Relaxed structures from a DFT study of interstitial H near the interface of h-BN on monolayer WSe2

They can include metastable forms and reference structures, such as a clean host or a free molecule. Learned potentials proposed many of the starting structures, and made any amorphous part.

A periodic cell (B84HN84Se32W16, charge -1), relaxed in r2SCAN+rVV10:
217
Lattice="13.1978 0 0 0 11.4296 0 0 0 16.7688" pbc="T T T"
Se 1.58 1.25 1.567
Se 11.477 1.249 1.568
Se 4.877 1.258 1.568
Se 8.177 1.251 1.568
Se 3.235 4.109 1.572
Se 6.526 4.108 1.575
Se 9.826 4.111 1.57
Se 13.131 4.109 1.568
Se 1.58 6.969 1.574
Se 4.881 6.965 1.572
Se 8.177 6.969 1.576
Se 11.478 6.967 1.576
Se 3.226 9.817 1.569
Se 6.536 9.821 1.57
Se 9.826 9.819 1.574
Se 13.13 9.82 1.574
W 3.234 0.295 3.229
W 6.525 0.297 3.23
W 9.829 0.297 3.236
W 13.128 0.298 3.235
W 1.583 3.156 3.234
W 4.879 3.157 3.249
W 8.179 3.156 3.236
W 11.479 3.156 3.233
W 3.229 6.013 3.239
W 6.531 6.013 3.241
W 9.828 6.013 3.24
W 13.13 6.011 3.238
W 1.58 8.869 3.249
W 4.881 8.876 3.231
W 11.479 8.872 3.242
W 8.182 8.871 3.251
Se 1.582 1.249 4.896
Se 4.877 1.246 4.903
Se 8.176 1.249 4.898
Se 11.477 1.252 4.898
Se 3.226 4.111 4.906
Se 6.533 4.108 4.907
Se 9.83 4.106 4.9
Se 13.129 4.104 4.899
Se 1.579 6.961 4.907
Se 4.879 6.969 4.9
Se 8.178 6.962 4.909
Se 11.479 6.964 4.903
Se 3.234 9.825 4.904
Se 6.525 9.828 4.905
Se 9.832 9.827 4.908
Se 13.126 9.828 4.907
B 11.017 1.81 8.35
N 12.431 2.083 8.35
B 12.902 3.443 8.348
N 1.119 3.715 8.348
B 10.545 4.259 8.349
N 11.959 4.532 8.349
B 1.59 5.076 8.347
N 9.602 5.349 8.349
N 0.646 6.164 8.35
B 11.488 10.791 8.349
B 2.532 0.178 8.372
B 9.13 0.178 8.368
N 3.946 0.449 8.361
N 10.545 0.449 8.351
B 0.176 0.994 8.364
B 6.775 0.994 8.373
N 1.59 1.266 8.387
N 8.188 1.266 8.39
B 4.418 1.81 8.36
N 5.832 2.083 8.361
B 2.061 2.626 8.366
B 8.66 2.626 8.367
N 3.475 2.898 8.357
N 10.074 2.898 8.352
B 6.303 3.443 8.357
N 7.718 3.715 8.354
B 3.946 4.259 8.355
N 5.36 4.532 8.358
B 8.188 5.076 8.35
N 3.004 5.349 8.352
B 5.831 5.892 8.371
B 12.43 5.893 8.362
N 7.245 6.164 8.356
B 3.476 6.709 8.369
B 10.074 6.709 8.365
N 4.889 6.981 8.392
N 11.488 6.981 8.384
B 1.119 7.525 8.353
B 7.717 7.525 8.358
N 2.533 7.798 8.357
N 9.132 7.798 8.357
B 5.36 8.341 8.375
B 11.96 8.341 8.365
N 0.176 8.613 8.355
N 6.775 8.613 8.363
B 3.004 9.158 8.36
B 9.602 9.158 8.355
N 4.418 9.43 8.362
N 11.017 9.43 8.352
B 0.647 9.974 8.355
B 7.245 9.974 8.362
N 2.06 10.247 8.36
N 8.659 10.247 8.36
B 4.889 10.79 8.361
N 6.303 11.063 8.362
N 12.902 11.064 8.351
N 2.53 0.18 11.643
N 9.128 0.18 11.628
B 10.541 0.452 11.624
N 0.172 0.996 11.621
N 6.771 0.997 11.646
B 1.588 1.268 11.634
B 8.184 1.268 11.639
N 4.415 1.813 11.644
N 11.014 1.813 11.616
B 5.829 2.084 11.647
B 12.428 2.084 11.618
N 2.058 2.629 11.622
N 8.657 2.629 11.625
B 3.473 2.901 11.635
B 10.07 2.901 11.621
N 6.301 3.446 11.632
N 12.899 3.445 11.612
B 1.117 3.717 11.618
B 7.714 3.718 11.631
N 3.944 4.262 11.623
N 10.543 4.262 11.616
B 5.358 4.535 11.632
B 11.957 4.534 11.616
N 1.587 5.079 11.614
N 8.186 5.079 11.625
B 3.002 5.351 11.623
B 9.599 5.351 11.624
N 5.829 5.895 11.629
N 12.428 5.895 11.614
B 0.645 6.167 11.618
B 7.243 6.168 11.634
N 3.472 6.712 11.626
N 10.071 6.711 11.621
B 4.887 6.985 11.64
B 11.485 6.983 11.621
N 1.115 7.528 11.622
N 7.714 7.528 11.635
B 2.531 7.801 11.636
B 9.128 7.8 11.632
N 5.358 8.345 11.647
N 11.956 8.344 11.62
B 0.173 8.617 11.627
N 3.001 9.161 11.645
N 9.599 9.16 11.627
B 11.013 9.432 11.625
N 0.644 9.977 11.629
N 7.243 9.977 11.648
B 2.059 10.249 11.646
B 8.655 10.249 11.64
N 11.485 10.793 11.62
B 12.899 11.065 11.627
B 3.945 0.451 11.661
B 6.771 8.617 11.65
B 4.416 9.435 11.662
N 4.886 10.793 11.652
B 6.298 11.065 11.663
N 1.584 1.266 14.833
N 8.192 1.264 14.837
B 2.059 2.622 14.85
B 3.473 6.705 14.85
N 4.885 6.971 14.834
B 2.545 0.181 14.916
B 9.13 0.174 14.857
N 10.547 0.447 14.873
B 0.178 0.993 14.864
B 6.772 0.974 14.919
B 4.407 1.793 14.926
B 11.016 1.808 14.876
N 5.83 2.077 14.942
N 12.429 2.082 14.872
B 8.657 2.62 14.869
N 3.469 2.898 14.856
N 10.073 2.896 14.878
B 6.297 3.43 14.908
B 12.899 3.441 14.874
N 1.113 3.713 14.866
N 7.715 3.711 14.897
B 3.942 4.252 14.865
B 10.541 4.257 14.887
N 5.356 4.525 14.881
N 11.955 4.53 14.88
B 1.587 5.072 14.869
B 8.182 5.072 14.901
N 2.998 5.343 14.86
N 9.599 5.346 14.895
B 5.825 5.887 14.87
B 12.427 5.891 14.87
N 0.642 6.16 14.873
N 7.242 6.16 14.901
B 10.07 6.708 14.882
N 11.485 6.979 14.854
B 1.119 7.522 14.874
B 7.708 7.527 14.914
N 2.527 7.788 14.86
N 9.13 7.795 14.897
B 5.345 8.344 14.917
B 11.961 8.339 14.877
N 0.175 8.61 14.89
N 6.772 8.609 14.944
B 3.018 9.153 14.926
B 9.601 9.158 14.882
N 11.018 9.427 14.885
B 0.655 9.973 14.909
B 7.238 9.984 14.931
N 2.06 10.243 14.942
N 8.665 10.244 14.867
B 11.491 10.789 14.886
N 12.902 11.061 14.892
N 3.932 0.46 14.984
N 4.41 9.407 14.983
N 6.321 11.063 14.988
B 4.887 10.786 15.401
H 4.884 10.784 16.68

A periodic cell (B84HN84Se32W16, charge -1), relaxed in r2SCAN+rVV10:
217
Lattice="13.1978 0 0 0 11.4296 0 0 0 16.7688" pbc="T T T"
Se 1.768 0.328 1.57
Se 5.06 0.325 1.565
Se 8.371 0.329 1.565
Se 11.661 0.327 1.569
Se 0.114 3.187 1.564
Se 3.415 3.188 1.562
Se 6.712 3.194 1.563
Se 10.012 3.189 1.563
Se 1.768 6.048 1.563
Se 5.07 6.046 1.567
Se 8.361 6.046 1.569
Se 11.662 6.049 1.565
Se 0.115 8.905 1.571
Se 3.415 8.907 1.569
Se 6.715 8.903 1.567
Se 10.012 8.907 1.572
W 1.765 2.236 3.23
W 5.069 2.232 3.224
W 8.36 2.234 3.225
W 11.664 2.235 3.231
W 0.117 5.094 3.228
W 3.418 5.094 3.229
W 6.714 5.095 3.243
W 10.014 5.095 3.231
W 1.767 7.95 3.234
W 5.064 7.951 3.234
W 8.366 7.95 3.236
W 11.663 7.951 3.235
W 0.116 10.811 3.237
W 3.415 10.807 3.245
W 6.716 10.814 3.226
W 10.017 10.809 3.246
Se 1.763 0.336 4.902
Se 5.069 0.333 4.899
Se 8.36 0.336 4.9
Se 11.667 0.336 4.904
Se 0.114 3.19 4.894
Se 3.417 3.188 4.891
Se 6.712 3.184 4.898
Se 10.011 3.188 4.893
Se 1.767 6.042 4.895
Se 5.061 6.048 4.9
Se 8.368 6.046 4.901
Se 11.665 6.044 4.896
Se 0.116 8.902 4.898
Se 3.414 8.899 4.902
Se 6.714 8.907 4.896
Se 10.013 8.899 4.904
B 0.122 1.253 8.344
N 1.536 1.526 8.348
N 12.376 2.341 8.345
B 12.848 3.702 8.344
N 1.065 3.975 8.345
N 11.906 4.79 8.346
B 1.536 5.335 8.343
N 2.951 5.607 8.342
N 9.549 5.607 8.348
B 12.376 6.151 8.344
N 0.592 6.424 8.344
B 3.421 6.968 8.342
B 10.02 6.968 8.345
N 4.835 7.241 8.348
N 11.434 7.241 8.346
N 2.478 8.056 8.344
B 2.95 9.417 8.348
N 2.007 10.505 8.349
N 12.849 11.322 8.347
B 2.478 0.436 8.35
B 9.077 0.436 8.357
N 3.892 0.709 8.355
N 10.491 0.709 8.355
B 6.721 1.253 8.356
N 8.134 1.526 8.358
B 4.364 2.069 8.367
B 10.962 2.069 8.363
N 5.777 2.341 8.355
B 2.008 2.886 8.36
B 8.606 2.886 8.369
N 3.421 3.158 8.382
N 10.02 3.158 8.384
B 6.249 3.701 8.355
N 7.664 3.975 8.356
B 3.893 4.518 8.36
B 10.491 4.518 8.361
N 5.307 4.79 8.351
B 8.135 5.335 8.352
B 5.777 6.151 8.351
N 7.191 6.424 8.353
B 1.064 7.784 8.357
B 7.662 7.784 8.365
N 9.077 8.056 8.35
B 5.307 8.601 8.365
B 11.906 8.601 8.361
N 0.122 8.873 8.38
N 6.721 8.873 8.387
B 9.549 9.417 8.353
N 4.364 9.69 8.353
N 10.963 9.69 8.352
B 0.593 10.232 8.36
B 7.192 10.233 8.369
N 8.606 10.505 8.357
B 4.836 11.05 8.355
B 11.434 11.05 8.351
N 6.25 11.321 8.357
N 2.475 0.442 11.625
N 9.074 0.442 11.643
B 3.891 0.714 11.641
B 10.487 0.714 11.635
N 0.118 1.258 11.616
N 6.718 1.259 11.647
B 1.533 1.53 11.622
N 4.361 2.075 11.639
N 10.96 2.075 11.623
B 12.373 2.346 11.619
N 2.004 2.891 11.616
N 8.603 2.891 11.641
B 3.42 3.162 11.63
B 10.015 3.163 11.634
N 6.247 3.708 11.639
N 12.845 3.707 11.611
B 1.062 3.979 11.613
B 7.66 3.979 11.642
N 3.89 4.524 11.617
N 10.489 4.524 11.62
B 5.305 4.795 11.63
B 11.902 4.796 11.616
N 1.533 5.34 11.607
N 8.132 5.341 11.627
B 2.948 5.612 11.613
B 9.545 5.612 11.626
N 5.775 6.157 11.618
N 12.374 6.157 11.611
B 0.59 6.429 11.611
B 7.19 6.429 11.627
N 3.418 6.973 11.609
N 10.017 6.973 11.62
B 4.833 7.246 11.619
B 11.431 7.245 11.619
N 1.062 7.789 11.609
N 7.661 7.79 11.625
B 2.476 8.062 11.614
B 9.074 8.062 11.629
N 5.304 8.606 11.622
N 11.902 8.606 11.617
B 0.119 8.878 11.616
B 6.718 8.88 11.636
N 2.947 9.423 11.617
N 9.546 9.422 11.63
B 4.362 9.696 11.632
B 10.959 9.695 11.627
N 0.59 10.239 11.615
N 7.189 10.239 11.643
B 2.005 10.511 11.623
B 8.602 10.512 11.646
N 4.832 11.056 11.64
N 11.431 11.055 11.623
B 12.845 11.327 11.621
B 8.13 1.53 11.659
B 5.776 2.346 11.656
B 6.247 11.329 11.658
N 3.416 3.167 14.827
N 10.024 3.165 14.831
B 3.89 4.523 14.844
B 5.304 8.605 14.847
N 0.119 8.88 14.85
N 6.717 8.872 14.831
B 2.487 0.444 14.904
B 9.069 0.456 14.926
N 3.891 0.715 14.938
N 10.496 0.715 14.861
B 0.124 1.26 14.881
N 1.536 1.532 14.886
B 4.376 2.082 14.91
B 10.962 2.075 14.852
N 12.379 2.348 14.868
B 2.009 2.893 14.858
B 8.604 2.875 14.912
B 6.238 3.694 14.919
B 12.848 3.708 14.871
N 1.063 3.983 14.867
N 7.662 3.978 14.935
B 10.488 4.521 14.864
N 5.301 4.799 14.851
N 11.905 4.797 14.873
B 1.533 5.342 14.869
B 8.128 5.331 14.902
N 2.945 5.614 14.861
N 9.547 5.612 14.892
B 5.773 6.153 14.86
B 12.373 6.158 14.882
N 0.589 6.431 14.876
N 7.188 6.426 14.876
B 3.418 6.973 14.865
B 10.014 6.973 14.897
N 4.83 7.244 14.855
N 11.431 7.247 14.889
B 1.061 7.791 14.865
B 7.657 7.788 14.867
N 2.473 8.061 14.869
N 9.074 8.061 14.898
B 11.902 8.609 14.877
B 2.951 9.423 14.871
B 9.54 9.428 14.911
N 4.359 9.69 14.857
N 10.961 9.696 14.892
B 0.595 10.24 14.873
B 7.177 10.245 14.916
N 2.006 10.511 14.887
N 8.604 10.51 14.942
B 4.849 11.053 14.925
B 11.433 11.059 14.877
N 12.85 11.328 14.881
N 8.152 1.534 14.981
N 5.763 2.361 14.977
N 6.242 11.308 14.984
B 6.719 1.259 15.397
H 6.717 1.265 16.675

A periodic cell (B84HN84Se32W16, charge -1), relaxed in r2SCAN+rVV10:
217
Lattice="13.1978 0 0 0 11.4296 0 0 0 16.7688" pbc="T T T"
H 5.03 10.842 0.443
Se 6.216 10.167 1.418
Se 1.364 1.539 1.572
Se 4.666 1.538 1.558
Se 7.984 1.533 1.577
Se 11.264 1.526 1.589
Se 3.03 4.392 1.575
Se 6.33 4.399 1.582
Se 9.622 4.397 1.587
Se 12.927 4.395 1.578
Se 4.683 7.241 1.576
Se 1.37 7.254 1.58
Se 7.973 7.291 1.609
Se 11.266 7.254 1.601
Se 3.018 10.11 1.56
Se 9.591 10.085 1.606
Se 12.912 10.102 1.583
W 6.31 0.547 3.201
W 3.023 0.583 3.224
W 12.923 0.579 3.246
W 1.38 3.441 3.24
W 4.677 3.442 3.246
W 7.971 3.437 3.244
W 11.279 3.44 3.245
W 3.022 6.299 3.239
W 4.698 9.181 3.202
W 9.623 0.562 3.255
W 6.34 6.301 3.253
W 9.62 6.292 3.263
W 12.928 6.295 3.25
W 7.988 9.15 3.336
W 1.371 9.155 3.251
W 11.274 9.159 3.264
Se 1.381 1.535 4.902
Se 4.682 1.52 4.888
Se 7.959 1.524 4.897
Se 11.271 1.534 4.908
Se 3.03 4.395 4.905
Se 6.327 4.388 4.91
Se 9.624 4.375 4.913
Se 12.933 4.387 4.91
Se 1.381 7.249 4.911
Se 7.977 7.226 4.948
Se 11.278 7.246 4.918
Se 4.676 7.263 4.894
Se 3.046 10.107 4.89
Se 6.308 10.114 4.915
Se 12.932 10.109 4.92
Se 9.648 10.113 4.952
N 4.004 0.363 8.345
B 4.476 1.724 8.338
N 5.891 1.997 8.348
B 2.119 2.54 8.348
N 3.533 2.813 8.34
B 6.361 3.357 8.345
B 12.96 3.358 8.35
N 1.177 3.629 8.34
N 7.776 3.629 8.343
B 1.648 4.99 8.345
B 1.177 7.439 8.346
N 2.591 7.712 8.349
B 3.062 9.072 8.344
N 4.476 9.344 8.34
B 4.948 10.705 8.344
B 2.59 0.091 8.357
B 9.189 0.091 8.369
N 10.603 0.363 8.359
B 0.234 0.908 8.365
B 6.833 0.908 8.363
N 1.648 1.18 8.376
N 8.247 1.18 8.382
B 11.075 1.724 8.35
N 12.489 1.997 8.356
B 8.718 2.54 8.354
N 10.132 2.813 8.353
B 4.004 4.174 8.351
B 10.603 4.174 8.361
N 5.417 4.446 8.362
N 12.016 4.446 8.369
B 8.247 4.99 8.352
N 3.062 5.263 8.361
N 9.661 5.263 8.372
B 5.889 5.806 8.364
B 12.488 5.806 8.37
N 0.705 6.078 8.353
N 7.304 6.078 8.359
B 3.534 6.623 8.36
B 10.133 6.623 8.375
N 4.948 6.895 8.377
N 11.547 6.895 8.391
B 7.776 7.439 8.352
N 9.19 7.712 8.365
B 5.419 8.255 8.351
B 12.018 8.255 8.362
N 0.234 8.528 8.352
N 6.833 8.528 8.35
B 9.66 9.072 8.359
N 11.075 9.344 8.354
B 0.705 9.889 8.357
B 7.303 9.889 8.36
N 2.118 10.161 8.359
N 8.717 10.161 8.373
B 11.546 10.705 8.355
N 6.361 10.978 8.367
N 12.96 10.978 8.369
N 2.588 0.097 11.606
N 9.187 0.097 11.62
B 4.002 0.369 11.604
B 10.601 0.369 11.624
N 0.231 0.913 11.619
N 6.83 0.913 11.609
B 1.646 1.185 11.612
B 8.244 1.185 11.617
N 4.474 1.73 11.604
N 11.072 1.729 11.625
B 5.888 2.002 11.609
B 12.486 2.001 11.623
N 2.117 2.546 11.613
N 8.716 2.546 11.621
B 3.531 2.818 11.61
B 10.13 2.818 11.626
N 6.359 3.362 11.614
N 12.958 3.362 11.624
B 1.174 3.634 11.619
B 7.773 3.634 11.62
N 4.002 4.179 11.612
N 10.601 4.178 11.628
B 5.416 4.451 11.614
B 12.015 4.451 11.628
N 1.646 4.995 11.619
N 8.244 4.995 11.624
B 3.06 5.267 11.615
B 9.658 5.267 11.627
N 5.888 5.811 11.615
N 12.487 5.811 11.628
B 0.703 6.084 11.623
B 7.302 6.084 11.62
N 3.531 6.628 11.613
N 10.13 6.628 11.628
B 4.945 6.9 11.613
B 11.544 6.9 11.628
N 1.174 7.444 11.62
N 7.773 7.444 11.619
B 2.588 7.717 11.614
B 9.187 7.716 11.624
N 5.416 8.261 11.609
N 12.015 8.261 11.627
B 0.231 8.533 11.622
B 6.83 8.533 11.613
N 3.059 9.077 11.608
N 9.659 9.077 11.623
B 4.474 9.349 11.606
B 11.072 9.349 11.625
N 0.703 9.893 11.617
N 7.302 9.893 11.611
B 2.117 10.166 11.61
B 8.716 10.166 11.619
N 4.945 10.71 11.601
N 11.544 10.71 11.624
B 6.359 10.982 11.607
B 12.958 10.982 11.62
B 2.59 0.096 14.839
N 4.002 0.37 14.82
B 6.833 0.911 14.846
N 1.647 1.184 14.843
N 8.247 1.183 14.85
N 4.947 6.898 14.845
N 6.363 10.981 14.823
B 9.189 0.095 14.872
N 10.603 0.367 14.896
B 0.234 0.912 14.876
B 4.474 1.727 14.854
B 11.074 1.728 14.905
N 5.89 2 14.863
N 12.489 2.001 14.897
B 2.119 2.544 14.874
B 8.717 2.543 14.891
N 3.532 2.817 14.87
N 10.131 2.817 14.905
B 6.36 3.36 14.886
B 12.959 3.362 14.901
N 1.176 3.633 14.899
N 7.775 3.633 14.903
B 4.003 4.178 14.875
B 10.602 4.178 14.9
N 5.417 4.449 14.873
N 12.015 4.45 14.89
B 1.647 4.994 14.896
B 8.246 4.994 14.903
N 3.061 5.267 14.873
N 9.66 5.267 14.891
B 5.889 5.81 14.873
B 12.488 5.81 14.891
N 0.704 6.082 14.897
N 7.303 6.082 14.893
B 3.533 6.627 14.867
B 10.132 6.627 14.891
N 11.546 6.899 14.877
B 1.177 7.443 14.897
B 7.774 7.443 14.891
N 2.59 7.716 14.877
N 9.189 7.716 14.894
B 5.417 8.259 14.857
B 12.017 8.259 14.901
N 0.233 8.532 14.899
N 6.832 8.531 14.866
B 3.062 9.077 14.864
B 9.66 9.076 14.895
N 4.475 9.347 14.85
N 11.075 9.348 14.908
B 0.705 9.893 14.882
B 7.303 9.893 14.854
N 2.118 10.165 14.853
N 8.717 10.164 14.863
B 4.946 10.71 14.859
B 11.546 10.709 14.902
N 12.96 10.982 14.88

A periodic cell (B84HN84Se32W16, charge -1), relaxed in r2SCAN+rVV10:
217
Lattice="13.1978 0 0 0 11.4296 0 0 0 16.7688" pbc="T T T"
H 7.941 11.275 0.455
Se 7.941 1.202 1.412
Se 1.342 1.337 1.578
Se 4.641 1.347 1.575
Se 11.243 1.346 1.576
Se 3.007 4.193 1.583
Se 6.337 4.167 1.611
Se 9.556 4.168 1.608
Se 12.886 4.193 1.587
Se 1.343 7.047 1.588
Se 4.647 7.037 1.585
Se 7.943 7.035 1.592
Se 11.234 7.04 1.584
Se 3.001 9.899 1.578
Se 6.293 9.892 1.565
Se 9.594 9.893 1.565
Se 12.889 9.899 1.576
W 2.996 0.379 3.237
W 6.329 0.387 3.202
W 9.555 0.388 3.203
W 12.89 0.376 3.237
W 1.349 3.243 3.243
W 1.345 8.957 3.246
W 7.944 8.954 3.234
W 7.947 3.248 3.341
W 4.66 3.25 3.254
W 11.23 3.25 3.254
W 2.995 6.094 3.251
W 6.292 6.095 3.262
W 9.595 6.094 3.263
W 12.89 6.097 3.251
W 4.642 8.945 3.252
W 11.248 8.947 3.251
Se 1.342 1.334 4.898
Se 4.654 1.33 4.894
Se 7.94 1.312 4.919
Se 11.231 1.329 4.894
Se 2.996 4.187 4.913
Se 6.281 4.207 4.949
Se 12.897 4.187 4.91
Se 1.343 7.053 4.911
Se 4.638 7.052 4.92
Se 7.943 7.062 4.916
Se 11.244 7.054 4.92
Se 2.998 9.911 4.908
Se 6.298 9.924 4.893
Se 9.59 9.923 4.892
Se 12.891 9.911 4.91
Se 9.612 4.207 4.951
B 4.482 1.792 8.348
B 11.081 1.792 8.349
N 1.183 3.697 8.349
B 7.781 7.507 8.35
N 6.839 8.596 8.349
B 3.067 9.141 8.348
B 9.666 9.141 8.346
N 4.482 9.412 8.342
N 11.081 9.412 8.342
B 7.309 9.957 8.35
B 4.953 10.773 8.343
B 11.552 10.773 8.344
B 2.596 0.16 8.365
B 9.194 0.16 8.367
N 4.01 0.431 8.355
N 10.609 0.431 8.356
B 0.24 0.977 8.359
B 6.839 0.977 8.361
N 1.654 1.248 8.383
N 8.253 1.248 8.388
N 5.896 2.065 8.352
N 12.495 2.065 8.351
B 2.125 2.608 8.358
B 8.724 2.608 8.362
N 3.539 2.881 8.354
N 10.138 2.881 8.356
B 6.367 3.426 8.356
B 12.966 3.426 8.351
N 7.781 3.697 8.353
B 4.01 4.242 8.361
B 10.609 4.242 8.36
N 5.423 4.514 8.379
N 12.022 4.514 8.371
B 1.654 5.058 8.352
B 8.252 5.058 8.356
N 3.068 5.332 8.363
N 9.666 5.332 8.367
B 5.895 5.874 8.377
B 12.494 5.875 8.374
N 0.71 6.146 8.363
N 7.309 6.146 8.365
B 3.54 6.692 8.366
B 10.138 6.692 8.367
N 4.954 6.963 8.39
N 11.553 6.963 8.39
B 1.182 7.507 8.351
N 2.597 7.78 8.353
N 9.196 7.78 8.352
B 5.425 8.323 8.356
B 12.023 8.323 8.357
N 0.24 8.596 8.351
B 0.711 9.957 8.352
N 2.124 10.229 8.363
N 8.723 10.229 8.362
N 6.367 11.046 8.353
N 12.966 11.046 8.353
N 2.596 0.157 11.619
N 9.196 0.157 11.603
B 4.011 0.429 11.615
B 10.609 0.429 11.61
N 0.24 0.973 11.62
N 6.839 0.973 11.605
B 1.654 1.245 11.622
B 8.253 1.245 11.606
N 4.482 1.79 11.616
N 11.081 1.79 11.615
B 5.896 2.062 11.613
B 12.495 2.062 11.621
N 2.125 2.606 11.625
N 8.724 2.606 11.612
B 3.539 2.878 11.623
B 10.138 2.878 11.616
N 6.367 3.423 11.618
N 12.966 3.422 11.625
B 1.183 3.695 11.627
B 7.782 3.695 11.617
N 4.011 4.239 11.626
N 10.61 4.239 11.621
B 5.425 4.511 11.623
B 12.024 4.511 11.625
N 1.654 5.055 11.629
N 8.253 5.055 11.62
B 3.068 5.327 11.628
B 9.667 5.327 11.62
N 5.896 5.872 11.623
N 12.495 5.872 11.626
B 0.711 6.144 11.627
B 7.31 6.144 11.619
N 3.539 6.688 11.626
N 10.138 6.688 11.619
B 4.953 6.96 11.622
B 11.552 6.96 11.621
N 1.182 7.504 11.625
N 7.781 7.505 11.614
B 2.597 7.777 11.624
B 9.195 7.777 11.613
N 5.425 8.321 11.615
N 12.024 8.321 11.618
B 0.24 8.593 11.621
B 6.839 8.593 11.61
N 3.068 9.137 11.62
N 9.667 9.137 11.607
B 4.482 9.41 11.615
B 11.081 9.409 11.612
N 0.711 9.954 11.62
N 7.31 9.954 11.602
B 2.125 10.226 11.62
B 8.724 10.226 11.604
N 4.953 10.77 11.609
N 11.552 10.77 11.612
B 6.367 11.042 11.605
B 12.966 11.042 11.618
B 9.2 0.143 14.822
B 6.845 0.961 14.832
N 8.259 1.234 14.804
B 7.317 9.942 14.837
N 8.73 10.212 14.799
N 6.372 11.03 14.827
B 2.602 0.144 14.873
N 4.016 0.416 14.872
N 10.614 0.416 14.858
B 0.246 0.962 14.883
N 1.66 1.233 14.863
B 4.488 1.777 14.884
B 11.086 1.777 14.884
N 5.902 2.049 14.87
N 12.501 2.05 14.893
B 2.131 2.593 14.894
B 8.729 2.593 14.862
N 3.545 2.865 14.896
N 10.144 2.865 14.882
B 6.373 3.41 14.885
B 12.971 3.41 14.903
N 1.188 3.682 14.91
N 7.787 3.682 14.884
B 4.016 4.227 14.898
B 10.614 4.226 14.892
N 5.429 4.499 14.883
N 12.028 4.499 14.886
B 1.66 5.043 14.909
B 8.258 5.043 14.894
N 3.074 5.316 14.899
N 9.672 5.316 14.889
B 5.901 5.859 14.88
B 12.5 5.859 14.884
N 0.716 6.131 14.898
N 7.315 6.131 14.885
B 3.546 6.676 14.891
B 10.144 6.676 14.879
N 4.96 6.948 14.863
N 11.559 6.948 14.861
B 1.188 7.492 14.904
B 7.787 7.492 14.881
N 2.603 7.765 14.901
N 9.202 7.764 14.874
B 5.431 8.308 14.876
B 12.029 8.308 14.882
N 0.246 8.58 14.896
N 6.845 8.581 14.868
B 3.074 9.125 14.894
B 9.672 9.126 14.853
N 4.488 9.397 14.884
N 11.087 9.397 14.875
B 0.716 9.942 14.891
N 2.13 10.214 14.878
B 4.96 10.758 14.867
B 11.557 10.758 14.878
N 12.972 11.031 14.884
